Calculated properties

formula & symmetry & system & theory & Bader charge of the Ta atom in charge state +5 [e] & Bader charge of the Ta atom in charge state +3 [e] \\
\hline
beta-gallium(III) oxide & #12 & point defect Ta_i & r2SCAN meta-GGA & 3.09 & 2.54 \\